Computed values

| crystal | symmetry | theory | result |
|---|---|---|---|
| rhombohedral mercury gallium iodide HgGa2I2 | R-3m, No. 166 | r2SCAN+rVV10 | computed band gap 0.46 eV |
| CaPt3Ge2 | C2/m | DFT-r2SCAN | computed band gap 0.00 eV |
| tetragonal CuBaPS4 | I-4, No. 82 | r2SCAN+rVV10 | shortest P–S distance 2.07 Å; shortest Cu–S distance 2.27 Å; shortest Ba–S distance 3.11 Å |
| monoclinic scandium vanadium silicide Sc2V3Si4 | P21/c, No. 14 | DFT-r2SCAN | Si–Si nearest-neighbor distance 2.39 Å; shortest V–Si distance 2.41 Å; shortest Sc–Si distance 2.67 Å |